r2SCAN predicts that Mn$_2$Pd$_3$Pt$_7$ (No. 69) has a N_3d(E$_F$) of Mn in states/(eV·Mn atom) of 0.28, a N_4d(E$_F$) of Pd in states/(eV·Pd atom) of 1.08 and a N_5d(E$_F$) of Pt in states/(eV·Pt atom) of 1.11.
r2SCAN predicts that Y3CS2 (Immm) has a N_4d(E$_F$) of Y in states/(eV·Y atom) of 0.40, a N_2p(E$_F$) of C in states/(eV·C atom) of 0.090 and a N_3p(E$_F$) of S in states/(eV·S atom) of 0.050.
r2SCAN predicts that GaNiY (No. 189) has a N_4d(E$_F$) of Y in states/(eV·Y atom) of 0.85, a N_3d(E$_F$) of Ni in states/(eV·Ni atom) of 0.52, a N_4s(E$_F$) of Ga in states/(eV·Ga atom) of 0.030 and a N_4p(E$_F$) of Ga in states/(eV·Ga atom) of 0.69.
r2SCAN gives AuCoPa (No. 63) a N_6d(E$_F$) of Pa in states/(eV·Pa atom) of 0.51, a N_5f(E$_F$) of Pa in states/(eV·Pa atom) of 0.96, a N_3d(E$_F$) of Co in states/(eV·Co atom) of 0.30 and a N_5d(E$_F$) of Au in states/(eV·Au atom) of 0.051.
r²SCAN+rVV10 predicts that Sn6As2TeSe3 (C2/m) has a N_5s(E$_F$) of Sn in states/(eV·Sn atom) of 0.19, a N_5p(E$_F$) of Sn in states/(eV·Sn atom) of 0.19, a N_4s(E$_F$) of As in states/(eV·As atom) of 0.022, a N_4p(E$_F$) of As in states/(eV·As atom) of 0.44, a N_5s(E$_F$) of Te in states/(eV·Te atom) of 0.018 and a N_5p(E$_F$) of Te in states/(eV·Te atom) of 0.30.
r²SCAN+rVV10 predicts that BiSe$_4$Sr$_2$ (No. 55) has a N_4d(E$_F$) of Sr in states/(eV·Sr atom) of 0.12, a N_6s(E$_F$) of Bi in states/(eV·Bi atom) of 0.42, a N_6p(E$_F$) of Bi in states/(eV·Bi atom) of 0.067 and a N_4p(E$_F$) of Se in states/(eV·Se atom) of 0.82.
r2SCAN gives Ca$_4$CuPt$_3$ (No. 25) a N_3d(E$_F$) of Ca in states/(eV·Ca atom) of 0.17, a N_5d(E$_F$) of Pt in states/(eV·Pt atom) of 0.089 and a N_3d(E$_F$) of Cu in states/(eV·Cu atom) of 0.036.
r2SCAN gives AlIr$_5$Sc$_2$Si$_2$ (No. 127) a N_3d(E$_F$) of Sc in states/(eV·Sc atom) of 0.28, a N_5d(E$_F$) of Ir in states/(eV·Ir atom) of 0.23, a N_3p(E$_F$) of Al in states/(eV·Al atom) of 0.10 and a N_3p(E$_F$) of Si in states/(eV·Si atom) of 0.12.
r2SCAN gives AgBaSr (No. 107) a N_5d(E$_F$) of Ba in states/(eV·Ba atom) of 1.01, a N_4d(E$_F$) of Sr in states/(eV·Sr atom) of 0.76 and a N_4d(E$_F$) of Ag in states/(eV·Ag atom) of 0.030.
r2SCAN gives MnRhS$_4$Ti (No. 8) a N_3d(E$_F$) of Mn in states/(eV·Mn atom) of 0.21, a N_4d(E$_F$) of Rh in states/(eV·Rh atom) of 0.51, a N_3d(E$_F$) of Ti in states/(eV·Ti atom) of 0.53 and a N_3p(E$_F$) of S in states/(eV·S atom) of 0.12.
r²SCAN+rVV10 predicts that Cs3Ag2PdCl9 (P-3m1) has a N_4d(E$_F$) of Ag in states/(eV·Ag atom) of 0.31, a N_4d(E$_F$) of Pd in states/(eV·Pd atom) of 0.42 and a N_3p(E$_F$) of Cl in states/(eV·Cl atom) of 0.17.
r2SCAN predicts that InNiPtZn (No. 216) has a N_3d(E$_F$) of Ni in states/(eV·Ni atom) of 0.78, a N_5d(E$_F$) of Pt in states/(eV·Pt atom) of 0.30, a N_3d(E$_F$) of Zn in states/(eV·Zn atom) of 0.009, a N_5s(E$_F$) of In in states/(eV·In atom) of 0.064 and a N_5p(E$_F$) of In in states/(eV·In atom) of 0.39.